## splitting of surface-bound HCOOH into surface-bound HCOO and one hydrogen adatom on iridium (211) precovered with methylcyclopentadienyl at an areal density of 1.6 nm⁻², 1.82 nm² cell
rev-vdW-DF2 results
remark: this method missed its lab check on clean surfaces' barriers; the clean surface's cell may differ in width
difference in gas-referenced transition-state energy between the covered and clean surfaces (covered − clean): -0.04 eV